Zn4S3Te in R3m, No. 160 | DFT-HSE06 | cell volume per atom 22 Å³ per atom
Li2LaBiTe4 in P2/m, No. 10 | PET-MAD-S 1.6 (machine-learned potential) | cell volume per atom 31 Å³ per atom
Hg6S5Se in R3m, No. 160 | DFT-PBEsol | cell volume per atom 26 Å³ per atom
Sn2GeSi7 in R3m, No. 160 | MACE-MPA-0 (machine-learned potential) | cell volume per atom 24 Å³ per atom